We ran r2SCAN meta-GGA on the Σ97 (978)[11-2] symmetric tilt grain boundary in bcc Mo (remark: not checked against measurements) and found that its ideal work of separation is 4.37 J/m^2.